First-principles data

[r2SCAN+D3(BJ)] Hf2ZrS2Se4 in Cm, at 2 GPa: longest distance from Zr to its first shell of neighbours = 2.693 Å, change in volume = -5.188 %